Calculated properties

At the DFT (r2SCAN) level, the (10-11) C14 Mn2Nb surface shows a surface energy σ of 2.41 J/m².

According to DFT (r2SCAN), the (211) cubic Ni3SiH surface (Pm-3m, No. 221) (without spin polarization) has a surface energy σ of 1.63 J/m².

According to r²SCAN+rVV10, the (10-12) trigonal Sn2GaSb surface (P3m1, No. 156) has a surface energy σ of 0.68 J/m².

At the r²SCAN+rVV10 level, the (101) tetragonal MgCu2GeSe4 surface (I-4, No. 82) shows a surface energy σ of 0.59 J/m².

According to DFT (r2SCAN), the (0001) rhombohedral Ir4Bi3CeO14 surface (R-3m, No. 166) has a surface energy σ of 1.29 J/m².

At the DFT (r2SCAN) level, the (111) orthorhombic Rb3AsTeS3 surface (Pnma, No. 62) (remark: perhaps lowered by a distortion) shows a surface energy σ of 0.19 J/m².

According to DFT (r2SCAN), the (100) orthorhombic VMgSiO4 surface (Pnma, No. 62) has a surface energy σ of 1.24 J/m².

At the DFT (r2SCAN) level, the (110) tetragonal AlLiGeSe4 surface (I-4, No. 82) shows a surface energy σ of 0.50 J/m².

According to DFT (r2SCAN), the (211) orthorhombic PtNi surface (Pmma, No. 51) has a surface energy σ of 1.98 J/m².

At the DFT (r2SCAN) level, the (111) tetragonal WIr2O6 surface (P4_2/mnm, No. 136) shows a surface energy σ of 1.75 J/m².

At the DFT (r2SCAN) level, the (01-2) triclinic K2HgTe2O6 surface (P-1, No. 2) shows a surface energy σ of 0.20 J/m².

At the DFT (r2SCAN) level, the (11-1) surface of Cd6GaCr16GeAsS31 (Cm) (remark: may be polar) shows a surface energy σ of 0.84 J/m².

According to DFT-PBEsol, the (113) surface of Hf2Ni9Sn (P4/mmm) (no spin) has a surface energy σ of 2.17 J/m².

At the DFT (r2SCAN) level, the (101) surface of K3BAs2 (P42/mnm) (remark: perhaps lowered by a distortion) shows a surface energy σ of 0.23 J/m².

According to DFT (r2SCAN), the (201) tetragonal CoCrErSi2 surface (P4/nmm, No. 129) has a surface energy σ of 1.86 J/m².

At the r²SCAN+rVV10 level, the (121) tetragonal GaInMgSe4 surface (I-4, No. 82) shows a surface energy σ of 0.63 J/m².